compound; symmetry; case; theory; remark; result
InGa₃PAs₃; R3m; V_Ga[0] defect (site 2 of 3), 32-atom simulation cell; DFT-r2SCAN; -; "mean outward shift of the defect site's first shell of neighbours -0.066 Å; largest shift of a host atom 0.258 Å"
PbSnS2; P21/c; sheet, 3 layers; HISS; -; electron affinity 2.92 eV
V2W6CN7; P3m1; S substituting for N (site 3 of 7), 14.3% S; DFT-r2SCAN; -; density of states within about 0.4 eV of the Fermi level 0.427 states/eV per atom
ScZrIn(101̄0) slab; P6₃/mmc; d_slab = 17.3 Å; rev-vdW-DF2; -; work function 3.79 eV
CaPS₃; C2/m; -; rev-vdW-DF2; -; lowest optical phonon at the zone centre (negative if imaginary) -41.99 cm⁻¹
SnGe3S2Se2; R3m; (11-20) surface, 3.9 Å film; DFT-r2SCAN; doubtful: it includes the strain energy of another functional's geometry; surface energy 0.09 J/m²
TiTaGe; P31m; Zr_Ti defect, on 1 of 9 sublattice sites; PET-MAD-S 1.6 (machine-learned potential); -; substitution energy 0.65 eV
CdSnS₂(112̄0) slab; P6₃mc; d_slab = 6.0 Å; DFT-r2SCAN; -; surface energy 0.26 J/m²
ScPt₂Zn₂Ga₂(0001) slab; R3̄m; d_slab = 20.7 Å; DFT-r2SCAN; -; density of states within about 0.2 eV of the Fermi level 0.431 states/eV per atom
SrCaO₂(110) slab; P4/mmm; d_slab = 17.4 Å; DFT (LDA); -; electron affinity 0.42 eV
V₂P; Pnma; -; r2SCAN-L; -; density of states within about 0.4 eV of the Fermi level 0.806 states/eV per atom
LaFI₂; -; Bi_La defect in a sheet, on 1 of 9 sublattice sites; PET-OMat-S+D3(BJ) (machine-learned potential); -; substitution energy 5.40 eV
Hf2MoSi2; P4/mbm; -; OFR2; -; volume 16.4 Å³ per atom
Rh₂Ni₂Cu₃; C2/m; -; DFT-PBEsol; -; "lattice constant a 4.473 Å; lattice constant b 2.585 Å; lattice constant c 14.51 Å; density 10.23 g/cm³; mean distance to the nearest neighbour 2.504 Å; mean distance from Rh to its 12 nearest neighbours 2.585 Å"
TaNb₅Ir₂; P4̄m2; V_Nb[0] defect (site 1 of 2), 32-atom host supercell, chemical potentials taken from the elemental phases; PET-MAD-S 1.6 (machine-learned potential); -; defect formation energy 2.78 eV
Sb₃Se₄; R3̄m; -; rVV10; -; volume 28.4 Å³ per atom
Ca₂NbPt₃Ge₄; P4̄m2; Pt_Ge[0] defect (site 2 of 3), 30-atom host supercell, chemical potentials taken from the elemental phases; MACE-MPA-0 (machine-learned potential); -; defect formation energy 0.27 eV
La₆C₂N(010) slab; C2/m; d_slab = 7.3 Å; DFT-HSE06; -; computed band gap 0.00 eV
Sc₃C₂Sb; P6₃/mmc; Sb_Sc[0] defect (3-fold site), 36-atom host supercell, chemical potentials taken from the elemental phases; DFT-PBEsol; -; defect formation energy 2.18 eV
RbCdZrF7; Cmcm; Al substituting for Cd, 1 in 4; DFT-PBEsol; -; "computed widest gap near the Fermi level 4.570 eV; computed gap between filled and empty levels 0.000 eV"
In₄Te₂SeS; R3m; Bi_Te defect (site 1 of 2), on 1 of 8 sublattice sites; SevenNet-0+D3(BJ) (machine-learned potential); -; substitution energy 1.21 eV
Y₈NSe₃S₃; R3̄m; V_Y[0] defect (5-fold site), 30-atom simulation cell; r2SCAN+SOC; -; density of states within about 0.4 eV of the Fermi level 0.391 states/eV per atom
TiMnTe₄; P3̄m1; Nb_Ti defect, on 1 of 4 sublattice sites; rVV10; -; "density of states within about 0.4 eV of the Fermi level 0.686 states/eV per atom; spin polarisation near the Fermi level -10.38 %; largest spin moment on one atom 2.950 μB"
CsAuSe3; C2/c; (100) surface, 9.1 Å film; DFT-HSE06; -; computed smallest direct gap 2.193 eV
Ir₂Pt(010) slab; Cmcm; d_slab = 11.6 Å; DFT-r2SCAN; -; "mean distance to the nearest neighbour 2.672 Å; distance between the film's outermost nuclei 9.635 Å; shortest distance between two atoms 2.626 Å"
IrNi₃CuAl₅; P4mm; Al_Ni[0] defect (next to 8 Al), 40-atom simulation cell; DFT-PBEsol; -; density of states within about 0.4 eV of the Fermi level 0.286 states/eV per atom
Cd₄SnGe₃As₈; C2; -; PET-MAD-S 1.6 (machine-learned potential); -; energy of formation -0.15 eV per atom
Mg₃Cd₃S₂Te₄; P1; V_Mg[0] defect (site 3 of 3), 36-atom host supercell, chemical potentials taken from the elemental phases; DFT-r2SCAN; -; defect formation energy 4.55 eV
TiRuFeGe(110) slab; F4̄3m; d_slab = 6.2 Å; DFT-PBEsol; doubtful; work function 4.50 eV
MnCo₂Fe₃; P3̄m1; -; MEAM (force field); -; "shear modulus (Hill average) 73.32 GPa; Young's modulus (Hill average) 195.4 GPa; highest zone-centre vibration of the computed cell 292.1 cm⁻¹; energy of mixing from CoFe and MnFe in the Pm-3m structure -23.02 meV/atom; Poisson's ratio (Hill average) 0.332; longitudinal speed of sound in a polycrystal 6.025 km/s"
Mg₂Sc₃Hf; P4/mmm; V_Mg[0] defect, 24-atom host supercell, chemical potentials taken from the elemental phases; DFT-r2SCAN; -; defect formation energy 1.96 eV
NbB2; P-3m1; Si substituting for Nb, 1 in 18; DFT-PBEsol; -; substitution energy 4.70 eV